According to r2SCAN + Kubo-Greenwood on PBEsol geometries, a-Ti30Al45C25 (melt-and-quench structure, atoms held fixed) (remark: this method missed its lab check on glasses; some light atoms bonded to each other; a learned potential made the glass) has an electrical resistivity in the T → 0 limit of 186 μΩ·cm. According to transition-state theory on RPBE with PBEsol's prefactor, a single Nb adatom at an A step (with a square microfacet) of Ru(0001) (remark: the same calculation in r2SCAN+rVV10 missed its lab check on barriers; the prefactor is assumed, and may be tenfold off) has a single-path rate of adatom descent at the step via atomic exchange at 25 °C of 3.6e+07 s⁻¹, a single-path rate of adatom descent at the step via atomic exchange at 100 °C of 3.4e+08 s⁻¹, a single-path rate of adatom descent at the step via atomic exchange at 250 °C of 4.5e+09 s⁻¹ and a single-path rate of adatom descent at the step via atomic exchange at 400 °C of 1.9e+10 s⁻¹.